r2SCAN predicts that an In atom (neighbours O at 2.13, 2.22, 2.22 and 2.25 Å; H at 1.95 Å; nearest metal Zn at 3.15 Å; 1.95 Å from the defect) at an O vacancy holding one H (charge 0; as H on metal; the missing O was bonded to 2 In and 2 Zn; nearest metals In at 1.9 Å, In at 2.2 Å, Zn at 2.3 Å, Zn at 2.5 Å and In at 3.5 Å) in amorphous phase of In-Ga-Zn-O with 1:1:4 cation stoichiometry (remark: a learned potential made the glass; it may ionize in a larger cell; this form is never the stable one in HSE06) has a s-projected atomic spin population (PAW sphere) of 0.033 electrons, a l = 1 projected spin population in the atom's PAW augmentation sphere of 0.043 electrons and a d spin density integrated over the atom's PAW sphere of 0.008 electrons.
r2SCAN gives O_i in ZB GaAs (q = 0) a net atomic charge from Bader analysis for one As atom 1.8 Å from the center of the defect of 0.17 e, a net atomic charge from Bader analysis for one Ga atom 1.8 Å from the center of the defect of 0.94 e, a net atomic charge from Bader analysis for one As atom 2.9 Å from the center of the defect of -0.63 e, a net atomic charge from Bader analysis for one Ga atom 3.0 Å from the center of the defect of 0.67 e, a net atomic charge from Bader analysis for one Ga atom 3.1 Å from the center of the defect of 0.66 e and a 2-atom average of the As net atomic charge (Bader) at 3.5 Å from the defect center of -0.66 e.
r2SCAN+rVV10 predicts that charge-compensated Sr-doped tetragonal HfO2 (P42/nmc) with Sr on 6.25% of cation sites and vacancies on 3.12% of O sites (coherent with the (001) plane of the polar phase at 0% biaxial strain, in its own most stable orientation, one SQS supercell (Hf30Sr2O62)) (remark: the tetragonal cell is distorted, and is tetragonal only on average) has an effective coordination number of strontium of 7.3, a d_mean(Sr), bond length of 2.497 Å, an effective coordination number of hafnium of 6.5, a d_mean(Hf), bond length of 2.129 Å, an effective coordination number of oxygen of 3.3 and a d_mean(O), bond length of 2.136 Å.
r2SCAN-D4//ωB97X-D3(BJ) predicts that the reactant complex of the gas-phase protolysis CuCl + CH3CH(CH3)OH → Cu(CH3CH(CH3)O) + HCl (multiplicity = 1) (remark: not checked against measurements) has an enthalpy minus the summed enthalpies of the isolated reactants, all at 298 K of -148.2 kJ mol⁻¹.